[r²SCAN+D3(BJ)] As2STe2 [P2/m]: electron effective mass = 0.11 m_e
[r²SCAN] SrVNiAs2 [I-4m2]: polycrystalline transverse sound velocity = 2.343 km s⁻¹, Debye temperature from elastic constants = 288.3 K
[GGA-PBEsol] Sc5Pt4Li [P4/mmm], -1.6% biaxial strain in the (001) plane: DOS near E_F (about ±0.2 eV) = 0.800 states/eV per atom, mean in-plane stress σ_∥ (positive = tensile) = -2.862 GPa
[SevenNet-0 (machine-learned potential)] Ti₄FeAu [P4/mmm]: bulk modulus K = 144 GPa